Relaxed structures from a DFT study of these cases:
- a regular Ge-Ge bond with added 2 H near the interface of GeO2 on Ge(001)
- a regular Ge-Ge bond near the interface of GeO2 on Ge(001)

They can include metastable forms and reference structures, such as a clean host or a free molecule. Learned potentials proposed many of the starting structures, and made any amorphous part.

A periodic cell (Ge124H8O63, charge +1, net moment 1 μB), relaxed in r2SCAN:
195
Lattice="11.3532 0 0 0 11.3532 0 0.4811 -0.3806 28.5721" pbc="T T T"
O 5.053 4.776 0.092
H 4.358 9.276 0.056
O 5.786 0.572 0.565
O 3.169 2.83 0.805
O 8.581 8.233 0.766
H 11.152 5.434 1.039
Ge 7.201 1.378 1.31
Ge 2.03 7.452 1.312
Ge 9.758 9.489 1.274
Ge 1.979 1.659 1.437
Ge 4.29 4.024 1.504
Ge 10.19 4.361 1.541
Ge 3.875 9.177 1.486
Ge 7.463 7.12 1.654
Ge 0.191 8.426 2.65
Ge 8.612 11.202 2.631
Ge 2.962 5.638 2.739
Ge 3.065 11.19 2.699
Ge 0.195 2.756 2.757
Ge 5.916 2.795 2.836
Ge 5.75 8.365 2.852
Ge 8.751 5.606 3.025
Ge 10.085 1.269 4.079
Ge 1.534 9.898 4.141
Ge 4.5 1.261 4.16
Ge 1.571 4.207 4.189
Ge 7.205 9.871 4.163
Ge 7.271 4.177 4.312
Ge 4.415 6.914 4.267
Ge 10.227 7.062 4.259
Ge 3.041 2.738 5.532
Ge 8.73 2.702 5.589
Ge 2.981 8.437 5.559
Ge 8.696 8.474 5.565
Ge 0.13 11.272 5.586
Ge 0.225 5.604 5.675
Ge 5.833 5.558 5.707
Ge 5.874 11.267 5.655
Ge 1.59 1.35 6.965
Ge 7.312 1.325 7.048
Ge 10.127 4.154 7.017
Ge 7.292 7.04 7.005
Ge 4.42 9.831 7.006
Ge 10.091 9.861 7.038
Ge 4.419 4.116 7.061
Ge 1.636 7.027 7.059
Ge 3 -0.079 8.387
Ge 0.21 2.759 8.432
Ge 8.7 5.6 8.401
Ge 0.18 8.431 8.434
Ge 5.864 8.434 8.433
Ge 8.704 -0.081 8.484
Ge 5.88 2.73 8.452
Ge 3.038 5.588 8.467
Ge 4.427 1.311 9.825
Ge 7.295 4.197 9.831
Ge 10.116 6.998 9.841
Ge 1.61 9.858 9.834
Ge 10.156 1.343 9.867
Ge 1.61 4.175 9.881
Ge 4.475 7.005 9.875
Ge 7.268 9.845 9.882
Ge 8.743 2.811 11.233
Ge 0.218 -0.093 11.275
Ge 5.802 -0.102 11.266
Ge 3.059 2.743 11.267
Ge 5.888 5.577 11.286
Ge 11.53 5.601 11.277
Ge 8.711 8.415 11.272
Ge 3.046 8.459 11.254
Ge 7.245 1.404 12.546
Ge 1.619 7.041 12.648
Ge 1.671 1.297 12.686
Ge 4.465 4.163 12.712
Ge 10.144 4.184 12.731
Ge 7.294 6.998 12.7
Ge 10.147 9.84 12.684
Ge 4.417 9.85 12.759
Ge 8.633 -0.017 13.905
Ge 0.282 2.727 14.063
Ge 5.913 2.729 14.112
Ge 3.02 5.615 14.059
Ge 8.716 5.62 14.146
Ge 0.26 8.448 14.142
Ge 5.84 8.387 14.117
Ge 3.008 -0.093 14.242
Ge 10.12 1.285 15.34
Ge 7.3 9.902 15.358
Ge 1.668 4.166 15.494
Ge 10.205 6.996 15.545
Ge 4.552 1.287 15.593
Ge 7.303 4.172 15.557
Ge 4.328 7.042 15.563
Ge 1.67 9.763 15.775
Ge 9.15 8.941 16.589
Ge 10.911 10.736 16.634
Ge 9.046 2.942 16.766
Ge 5.664 5.462 16.827
Ge 3.396 3.045 16.861
Ge 11.409 5.343 16.883
Ge 5.937 11.126 16.958
Ge 2.76 8.062 17.344
O 10.187 4.138 17.368
O 4.513 4.279 17.532
H 6.789 0.566 17.953
O 6.48 6.393 18.123
H 0.656 5.797 18.2
O 8.442 8.893 18.232
Ge 4.599 9.475 18.225
O 2.721 2.264 18.321
O 8.757 2.104 18.374
O 10.586 0.176 18.459
H 9.884 0.901 18.453
O 2.227 7.471 19.101
O 3.606 10.756 19.343
O 6.73 3.746 19.437
H 2.649 10.492 19.364
O 10.694 7.577 19.454
O 5.506 8.69 19.551
Ge 6.345 7.157 19.691
Ge 9.161 8.388 19.734
O 0.989 9.876 19.687
Ge 8.28 2.993 19.825
Ge 2.576 2.843 19.957
Ge 0.931 8.1 20.044
O 0.962 3.463 20.117
Ge 10.926 10.822 20.102
O 3.778 4.055 20.293
O 9.522 4.112 20.309
O 7.916 7.425 20.46
Ge 5.477 4.298 20.58
O 9.593 9.848 20.647
O 5.603 6.02 20.811
Ge 3.905 0.161 21.002
O 2.744 1.439 21.012
O 5.557 0.668 21.095
O 11.301 0.828 21.061
O 8.049 1.799 21.084
Ge 11.03 3.963 21.194
O 11.435 5.57 21.658
O 1.028 8.072 21.789
Ge 6.557 1.817 22.007
O 3.468 10.149 21.955
O 5.881 3.43 22.05
O 10.797 2.97 22.611
O 5.609 8.268 22.586
Ge 11.156 1.267 22.764
Ge 0.388 6.808 22.836
Ge 4.402 9.389 23.233
O 9.9 0.279 23.392
O 3.393 2.797 23.549
O 10.234 7.393 23.517
O 6.911 1.445 23.647
O 1.242 1.02 23.713
O 7.596 6.252 23.783
Ge 6.04 7.064 23.826
H 3.936 3.515 23.899
O 4.582 6.058 24.014
O 1.602 6.29 23.98
O 5.029 10.785 24.065
O 3.204 8.581 24.197
Ge 6.547 0.05 24.628
Ge 2.13 2.239 24.615
Ge 9.14 6.601 24.648
Ge 3.125 6.888 24.634
O 7.913 10.314 24.629
Ge 9.483 -0.294 25.007
O 1.069 3.574 24.955
O 10.051 5.168 25.069
O 5.997 8.197 25.175
O 10.532 9.745 25.45
H 9.406 0.818 26.029
O 2.872 1.489 26
Ge 11.245 4.287 26.016
O 8.701 7.588 26.032
O 6.386 0.668 26.252
O 3.071 6.632 26.354
O 1.693 10.205 26.449
Ge 7.061 7.998 26.544
O 10.389 2.969 26.796
Ge 11.529 9.436 26.843
O 0.47 7.724 26.866
Ge 2.663 0.143 27.082
O 0.79 5.116 27.271
O 6.361 6.599 27.302
O 4.197 10.736 27.446
Ge 1.705 6.62 27.486
O 6.921 9.469 27.471
Ge 5.932 10.94 27.546
O 8.171 4.399 27.63
Ge 9.365 3.232 28.217
O 10.765 9.918 28.346
Ge 6.966 5.404 28.446
O 1.784 0.655 28.5
O 8.569 1.678 28.501

A periodic cell (Ge124H8O63, charge +2), relaxed in HSE06:
195
Lattice="11.3532 0 0 0 11.3532 0 0.4811 -0.3806 28.5721" pbc="T T T"
O 5.014 4.837 0.129
H 4.331 9.305 0.074
O 5.81 0.55 0.575
O 8.575 8.239 0.801
O 3.16 2.83 0.85
H 11.162 5.437 1.058
Ge 7.207 1.365 1.325
Ge 2.03 7.436 1.31
Ge 9.764 9.476 1.303
Ge 1.971 1.658 1.462
Ge 4.28 4.032 1.52
Ge 10.187 4.365 1.54
Ge 3.859 9.176 1.507
Ge 7.45 7.119 1.656
Ge 0.184 8.399 2.662
Ge 3.043 11.183 2.726
Ge 8.606 11.19 2.651
Ge 0.175 2.75 2.767
Ge 5.906 2.783 2.837
Ge 2.943 5.633 2.758
Ge 5.734 8.355 2.866
Ge 8.732 5.595 3.027
Ge 10.067 1.261 4.093
Ge 4.484 1.257 4.17
Ge 1.546 4.199 4.201
Ge 1.512 9.878 4.156
Ge 7.185 9.863 4.174
Ge 7.252 4.166 4.318
Ge 4.391 6.91 4.283
Ge 10.207 7.046 4.269
Ge 3.016 2.728 5.537
Ge 8.704 2.689 5.6
Ge 2.953 8.423 5.58
Ge 8.67 8.46 5.57
Ge 0.104 11.255 5.596
Ge 5.806 5.543 5.712
Ge 0.194 5.587 5.687
Ge 5.851 11.257 5.664
Ge 1.562 1.337 6.967
Ge 10.094 4.14 7.029
Ge 7.262 7.028 7.007
Ge 4.391 9.822 7.016
Ge 10.057 9.848 7.046
Ge 7.282 1.314 7.06
Ge 4.388 4.104 7.069
Ge 1.599 7.009 7.075
Ge 2.965 -0.091 8.392
Ge 0.176 2.737 8.436
Ge 8.66 5.585 8.405
Ge 5.83 8.418 8.436
Ge 11.487 8.415 8.447
Ge 8.67 -0.098 8.495
Ge 5.844 2.718 8.461
Ge 3.001 5.567 8.479
Ge 4.386 1.299 9.832
Ge 7.254 4.187 9.839
Ge 1.572 9.842 9.832
Ge 10.119 1.328 9.875
Ge 1.569 4.149 9.89
Ge 4.437 6.993 9.877
Ge 10.06 6.983 9.855
Ge 7.228 9.829 9.888
Ge 8.701 2.798 11.236
Ge 5.763 -0.114 11.267
Ge 11.531 -0.118 11.275
Ge 3.015 2.721 11.284
Ge 5.837 5.562 11.293
Ge 11.479 5.577 11.275
Ge 3.002 8.442 11.252
Ge 8.647 8.394 11.294
Ge 7.195 1.397 12.545
Ge 1.568 7.021 12.636
Ge 1.621 1.267 12.697
Ge 4.413 4.155 12.721
Ge 10.094 4.171 12.737
Ge 7.222 6.979 12.732
Ge 10.1 9.821 12.679
Ge 4.369 9.837 12.752
Ge 8.588 -0.033 13.887
Ge 5.858 2.721 14.111
Ge 11.586 2.709 14.062
Ge 2.936 5.589 14.064
Ge 5.763 8.389 14.146
Ge 11.547 8.404 14.127
Ge 2.991 -0.1 14.248
Ge 8.666 5.603 14.159
Ge 10.058 1.278 15.32
Ge 7.264 9.893 15.35
Ge 1.611 4.131 15.511
Ge 4.505 1.296 15.614
Ge 7.244 4.154 15.557
Ge 4.271 6.984 15.574
Ge 10.157 6.971 15.563
Ge 1.566 9.791 15.709
Ge 9.106 8.929 16.58
Ge 10.838 10.741 16.631
Ge 8.975 2.909 16.756
Ge 5.99 -0.145 16.944
Ge 3.341 3.038 16.897
Ge 11.346 5.298 16.895
Ge 5.629 5.438 16.861
Ge 2.935 8.349 17.215
O 10.098 4.121 17.328
O 4.471 4.265 17.535
H 6.863 0.67 17.898
O 6.433 6.415 18.119
H 0.587 5.695 18.229
O 8.424 8.935 18.23
Ge 4.721 9.62 18.31
O 8.718 2.062 18.356
O 2.672 2.3 18.372
O 10.574 0.162 18.453
H 9.865 0.876 18.458
O 2.128 7.53 18.643
O 10.7 7.592 19.299
H 2.718 10.528 19.406
O 3.668 10.797 19.42
O 6.76 3.76 19.461
O 5.518 8.686 19.577
O 1.038 9.868 19.595
Ge 6.371 7.159 19.696
Ge 9.184 8.39 19.692
Ge 8.287 2.96 19.815
Ge 0.955 8.087 19.81
Ge 2.612 2.884 20.011
Ge 10.987 10.806 20.079
O 1.054 3.588 20.248
O 9.58 4.023 20.236
O 3.85 4.06 20.298
O 7.959 7.414 20.416
Ge 5.532 4.311 20.621
O 9.687 9.801 20.628
O 5.647 6.034 20.821
O 11.427 0.773 21.046
Ge 3.939 0.207 21.097
O 2.797 1.488 21.058
O 8.063 1.785 21.081
O 5.584 0.706 21.16
Ge 11.011 3.939 21.233
O 1.185 7.864 21.514
O 11.144 5.555 21.77
O 3.502 10.187 22.019
Ge 6.61 1.839 22.053
O 5.954 3.454 22.08
O 10.775 2.883 22.589
O 5.653 8.31 22.582
Ge 0.464 6.805 22.746
Ge 11.246 1.218 22.751
O 10.046 0.156 23.35
Ge 4.461 9.408 23.275
O 3.445 2.869 23.626
O 10.419 7.502 23.552
O 1.337 1.061 23.694
O 6.973 1.473 23.683
O 7.718 6.362 23.699
O 1.753 6.27 23.78
Ge 6.131 7.1 23.793
H 4.006 3.548 24.015
O 4.69 6.078 23.989
O 5.101 10.808 24.076
O 3.279 8.571 24.221
Ge 2.164 2.282 24.646
Ge 9.246 6.686 24.6
Ge 3.204 6.862 24.583
O 7.971 10.357 24.627
Ge 6.605 0.079 24.66
Ge 9.551 -0.282 24.983
O 1.046 3.572 24.952
O 10.097 5.229 25.045
O 6.071 8.209 25.15
O 10.529 9.757 25.534
H 9.501 0.912 25.911
O 2.87 1.537 26.043
Ge 11.236 4.306 26.01
O 8.745 7.608 26.003
O 6.429 0.666 26.284
O 3.067 6.544 26.283
O 1.697 10.266 26.444
Ge 7.112 8.001 26.527
O 10.357 3.007 26.785
O 0.558 7.753 26.862
Ge 11.575 9.451 26.879
Ge 2.686 0.17 27.099
O 0.778 5.129 27.264
O 6.412 6.6 27.269
O 4.219 10.758 27.433
Ge 1.742 6.599 27.459
O 6.92 9.456 27.463
Ge 5.95 10.931 27.559
O 8.126 4.357 27.672
Ge 9.357 3.227 28.224
Ge 6.95 5.412 28.442
O 10.838 9.888 28.401
O 1.81 0.65 28.522
O 8.608 1.664 28.547

A periodic cell (Ge124H8O63), relaxed in HSE06:
195
Lattice="11.3532 0 0 0 11.3532 0 0.4811 -0.3806 28.5721" pbc="T T T"
O 5.001 4.853 0.149
H 4.324 9.3 0.072
O 5.806 0.554 0.586
O 8.578 8.241 0.823
O 3.159 2.833 0.861
H 11.158 5.433 1.035
Ge 7.207 1.358 1.332
Ge 2.024 7.429 1.298
Ge 9.763 9.479 1.335
Ge 1.966 1.655 1.454
Ge 4.277 4.034 1.537
Ge 10.187 4.366 1.54
Ge 3.852 9.168 1.504
Ge 7.451 7.117 1.668
Ge 0.191 8.393 2.671
Ge 3.042 11.179 2.719
Ge 8.601 11.189 2.673
Ge 0.175 2.75 2.766
Ge 5.91 2.782 2.844
Ge 2.937 5.637 2.766
Ge 5.729 8.354 2.867
Ge 8.738 5.594 3.033
Ge 10.071 1.264 4.102
Ge 4.482 1.252 4.17
Ge 1.545 4.195 4.206
Ge 1.518 9.876 4.16
Ge 7.179 9.855 4.184
Ge 7.258 4.165 4.325
Ge 4.393 6.91 4.289
Ge 10.211 7.042 4.277
Ge 3.016 2.722 5.541
Ge 8.707 2.688 5.611
Ge 2.957 8.423 5.59
Ge 8.669 8.451 5.576
Ge 0.113 11.256 5.602
Ge 5.811 5.543 5.719
Ge 0.195 5.58 5.695
Ge 5.847 11.252 5.67
Ge 1.573 1.331 6.984
Ge 10.101 4.133 7.043
Ge 7.268 7.02 7.023
Ge 4.397 9.819 7.03
Ge 10.06 9.844 7.04
Ge 7.283 1.306 7.063
Ge 4.391 4.098 7.068
Ge 1.602 7.004 7.079
Ge 2.982 -0.093 8.416
Ge 8.668 5.575 8.422
Ge 11.489 8.415 8.441
Ge 8.676 -0.108 8.492
Ge 0.181 2.728 8.452
Ge 5.842 2.709 8.463
Ge 3.005 5.559 8.48
Ge 5.836 8.414 8.452
Ge 7.256 4.164 9.843
Ge 1.574 9.833 9.832
Ge 4.405 1.3 9.866
Ge 10.124 1.304 9.88
Ge 1.58 4.143 9.9
Ge 4.435 6.983 9.882
Ge 10.071 6.989 9.857
Ge 7.239 9.83 9.899
Ge 8.696 2.761 11.236
Ge 0.192 -0.132 11.286
Ge 5.801 -0.108 11.302
Ge 3.015 2.716 11.311
Ge 5.838 5.543 11.286
Ge 11.501 5.591 11.27
Ge 2.997 8.433 11.253
Ge 8.659 8.396 11.301
Ge 7.247 1.37 12.628
Ge 1.619 1.256 12.724
Ge 4.428 4.146 12.739
Ge 10.101 4.162 12.678
Ge 1.579 7.021 12.665
Ge 7.216 6.971 12.708
Ge 4.365 9.841 12.734
Ge 10.131 9.797 12.697
Ge 8.666 -0.077 13.966
Ge 11.551 2.721 14.04
Ge 5.854 2.708 14.15
Ge 2.968 5.601 14.083
Ge 8.654 5.555 14.089
Ge 5.734 8.363 14.107
Ge 11.544 8.376 14.163
Ge 2.988 -0.137 14.263
Ge 7.239 9.832 15.3
Ge 10.097 1.294 15.384
Ge 1.63 4.112 15.476
Ge 10.13 6.869 15.509
Ge 4.51 1.261 15.648
Ge 7.255 4.173 15.553
Ge 4.258 7.032 15.614
Ge 1.531 9.777 15.725
Ge 8.984 8.737 16.516
H 10.133 9.757 16.47
Ge 8.946 2.908 16.782
Ge 6.012 -0.221 16.905
Ge 0.296 0.207 16.873
Ge 3.36 3.062 16.911
Ge 11.351 5.249 16.865
Ge 5.652 5.487 16.864
H 1.368 1.206 17.305
O 10.145 4.056 17.347
Ge 2.947 8.417 17.275
O 4.513 4.278 17.496
H 6.945 0.619 17.776
H 0.601 5.706 18.172
O 6.4 6.426 18.172
O 8.373 8.748 18.177
O 10.622 -0.052 18.314
O 8.439 2.184 18.321
O 2.613 2.526 18.42
Ge 4.699 9.731 18.399
O 2.1 7.462 18.581
O 10.691 7.503 19.327
O 3.953 11.072 19.278
O 6.738 3.911 19.584
O 5.52 8.732 19.615
Ge 6.374 7.218 19.732
Ge 9.195 8.371 19.661
O 1.088 9.752 19.713
Ge 8.24 3.026 19.825
Ge 0.962 8.015 19.799
Ge 11.023 10.76 19.909
Ge 2.631 2.994 20.092
O 9.626 4.004 20.192
O 1.112 3.751 20.444
O 3.856 4.194 20.351
O 7.967 7.438 20.449
O 9.685 9.809 20.529
Ge 5.521 4.429 20.744
Ge 3.971 0.242 20.927
O 11.46 0.718 20.936
O 5.645 6.153 20.925
O 2.863 1.572 21.065
O 8.032 1.914 21.149
O 5.587 0.741 21.344
Ge 10.961 3.896 21.303
O 1.235 7.584 21.467
O 3.521 10.249 21.923
Ge 6.581 1.932 22.122
O 10.916 5.416 22.104
O 5.911 3.547 22.199
Ge 11.253 1.088 22.628
O 10.703 2.735 22.567
O 5.687 8.418 22.598
Ge 0.432 6.737 22.778
Ge 4.438 9.509 23.199
O 10.106 -0.032 23.253
O 3.399 2.879 23.632
O 10.452 7.546 23.617
O 1.309 1.001 23.654
O 6.991 1.539 23.75
O 7.707 6.427 23.712
Ge 6.12 7.181 23.78
O 1.72 6.28 23.868
H 3.918 3.576 24.043
O 4.676 6.157 23.975
O 3.25 8.637 24.129
O 5.061 10.828 24.155
Ge 2.099 2.244 24.591
Ge 9.24 6.724 24.606
Ge 3.191 6.949 24.555
O 7.948 10.387 24.628
Ge 6.584 0.118 24.66
Ge 9.553 -0.274 24.896
O 0.973 3.531 24.905
O 10.039 5.254 25.121
O 6.043 8.23 25.185
O 10.476 9.794 25.605
H 9.546 0.997 25.72
O 2.794 1.516 26.014
Ge 11.228 4.311 25.99
O 8.732 7.629 26.026
O 6.431 0.675 26.307
O 3.071 6.703 26.282
Ge 7.099 8.012 26.538
O 1.698 10.208 26.498
O 10.367 3.02 26.808
Ge 11.536 9.46 26.918
O 0.474 7.75 26.954
Ge 2.662 0.165 27.088
O 0.845 5.118 27.208
O 6.409 6.608 27.294
Ge 1.736 6.625 27.435
O 6.896 9.452 27.502
O 4.203 10.792 27.472
Ge 5.941 10.937 27.564
O 8.102 4.334 27.693
Ge 9.354 3.224 28.23
O 1.794 0.673 28.512
Ge 6.946 5.415 28.454
O 10.831 9.921 28.452
O 8.623 1.654 28.563

A periodic cell (Ge124H8O63), relaxed in HSE06:
195
Lattice="11.3532 0 0 0 11.3532 0 0.4811 -0.3806 28.5721" pbc="T T T"
O 8.148 2.023 0.013
O 4.976 4.869 0.148
H 4.286 9.326 0.065
O 5.807 0.549 0.589
O 8.553 8.231 0.823
O 3.148 2.842 0.859
H 11.141 5.44 1.027
Ge 7.198 1.357 1.347
Ge 2.002 7.424 1.29
Ge 9.737 9.478 1.308
Ge 1.956 1.656 1.435
Ge 4.262 4.043 1.538
Ge 10.173 4.371 1.539
Ge 3.827 9.17 1.499
Ge 7.426 7.111 1.668
Ge 0.17 8.4 2.658
Ge 3.021 11.182 2.719
Ge 8.591 11.184 2.676
Ge 0.164 2.751 2.76
Ge 5.894 2.787 2.846
Ge 2.919 5.641 2.771
Ge 5.707 8.356 2.865
Ge 8.72 5.595 3.036
Ge 10.056 1.267 4.105
Ge 4.462 1.258 4.172
Ge 1.528 4.196 4.209
Ge 1.494 9.88 4.161
Ge 7.162 9.855 4.186
Ge 7.24 4.168 4.333
Ge 4.372 6.917 4.296
Ge 10.192 7.05 4.274
Ge 2.999 2.727 5.55
Ge 8.689 2.69 5.619
Ge 2.935 8.43 5.597
Ge 8.652 8.454 5.583
Ge 11.446 11.259 5.612
Ge 5.793 5.549 5.728
Ge 0.175 5.587 5.696
Ge 5.829 11.256 5.672
Ge 1.553 1.337 6.993
Ge 7.251 7.027 7.035
Ge 4.376 9.828 7.038
Ge 7.262 1.31 7.075
Ge 4.373 4.104 7.082
Ge 10.081 4.141 7.051
Ge 1.58 7.008 7.089
Ge 10.039 9.845 7.055
Ge 2.96 -0.085 8.428
Ge 8.649 5.581 8.438
Ge 8.655 -0.103 8.507
Ge 0.163 2.74 8.462
Ge 5.821 2.713 8.482
Ge 2.984 5.566 8.497
Ge 5.817 8.424 8.461
Ge 11.468 8.414 8.464
Ge 1.554 9.84 9.849
Ge 4.373 1.31 9.887
Ge 10.107 1.315 9.89
Ge 1.557 4.152 9.923
Ge 7.238 4.171 9.863
Ge 4.419 6.993 9.894
Ge 10.053 6.982 9.889
Ge 7.212 9.841 9.918
Ge 5.765 -0.099 11.323
Ge 11.53 -0.114 11.302
Ge 2.984 2.726 11.343
Ge 8.687 2.772 11.255
Ge 5.813 5.55 11.305
Ge 11.48 5.583 11.319
Ge 2.983 8.444 11.269
Ge 8.636 8.401 11.316
Ge 7.211 1.398 12.629
Ge 10.097 4.128 12.741
Ge 1.574 7.031 12.688
Ge 7.199 6.972 12.726
Ge 10.107 9.816 12.7
Ge 1.592 1.265 12.768
Ge 4.393 4.169 12.769
Ge 4.332 9.853 12.772
Ge 8.616 -0.066 13.953
Ge 2.937 5.612 14.14
Ge 8.645 5.559 14.108
Ge 5.71 8.363 14.124
Ge 5.837 2.741 14.166
Ge 11.531 2.677 14.152
Ge 11.547 8.421 14.16
Ge 2.963 -0.111 14.314
Ge 7.21 9.851 15.3
Ge 9.99 1.252 15.455
Ge 10.155 6.892 15.476
Ge 1.618 4.106 15.556
Ge 7.215 4.219 15.584
Ge 4.509 1.29 15.67
Ge 4.239 7.064 15.655
Ge 1.493 9.811 15.776
Ge 8.936 8.697 16.491
H 10.059 9.751 16.736
Ge 8.889 2.935 16.797
Ge 5.992 -0.214 16.928
Ge 3.402 3.096 16.95
Ge 11.319 5.278 16.895
Ge 5.65 5.552 16.93
Ge 11.443 0.089 17.021
O 1.165 1.511 17.069
O 10.036 4.15 17.32
Ge 2.91 8.441 17.309
O 4.538 4.32 17.538
H 6.941 0.61 17.799
H 1.653 1.67 17.902
O 8.248 8.497 18.105
H 0.507 5.735 18.228
O 6.358 6.405 18.306
O 8.518 2.164 18.363
Ge 4.66 9.757 18.436
O 2.844 2.526 18.549
O 2.058 7.464 18.593
O 3.944 -0.239 19.317
O 10.652 7.557 19.392
Ge 11.097 10.906 19.467
O 6.792 3.913 19.625
Ge 9.163 8.467 19.585
O 5.464 8.758 19.662
O 1.089 9.78 19.693
Ge 6.394 7.293 19.813
Ge 0.938 8.055 19.818
Ge 8.303 3.04 19.853
O 9.62 10.093 20.017
Ge 2.74 3.076 20.196
O 9.688 4.039 20.175
O 1.185 3.806 20.426
O 3.933 4.299 20.459
O 7.962 7.659 20.54
O 11.455 0.798 20.652
Ge 5.62 4.475 20.812
Ge 4.016 0.288 20.965
O 5.792 6.188 21.047
O 2.922 1.629 21.142
O 8.105 1.934 21.18
O 5.645 0.78 21.341
Ge 11.022 3.899 21.287
O 1.234 7.603 21.475
O 3.564 10.299 21.962
Ge 6.651 1.947 22.145
O 10.974 5.375 22.163
O 5.989 3.562 22.252
Ge 11.289 1.008 22.39
O 10.745 2.66 22.465
O 5.712 8.439 22.601
Ge 0.455 6.742 22.79
O 10.191 -0.169 23.026
Ge 4.483 9.538 23.224
O 1.309 0.941 23.485
O 3.362 2.876 23.632
O 10.463 7.537 23.617
O 7.726 6.423 23.722
O 7.075 1.54 23.764
Ge 6.147 7.191 23.772
O 1.75 6.309 23.88
O 4.697 6.184 23.991
H 3.849 3.546 24.12
O 3.288 8.673 24.151
O 5.144 10.846 24.167
Ge 2.033 2.165 24.501
Ge 9.258 6.717 24.616
Ge 3.217 6.982 24.571
O 8.052 10.383 24.56
Ge 9.681 -0.294 24.707
Ge 6.684 0.106 24.66
O 0.896 3.436 24.849
O 10.039 5.242 25.136
O 6.093 8.253 25.174
H 9.727 1.034 25.439
O 10.602 9.82 25.503
O 2.697 1.396 25.916
Ge 11.227 4.266 25.971
O 8.768 7.648 26.027
O 6.547 0.643 26.314
O 3.076 6.742 26.296
Ge 7.127 8.007 26.539
O 1.769 10.054 26.617
O 10.355 3.001 26.815
O 11.765 7.687 26.949
Ge 11.528 9.409 26.895
Ge 2.662 0.112 27.071
O 0.901 5.06 27.153
O 6.429 6.589 27.26
Ge 1.72 6.604 27.418
O 4.245 10.828 27.429
O 6.905 9.429 27.523
Ge 5.979 10.932 27.559
O 8.079 4.309 27.701
Ge 9.344 3.214 28.235
Ge 6.933 5.409 28.447
O 10.76 9.893 28.392
O 1.805 0.679 28.482
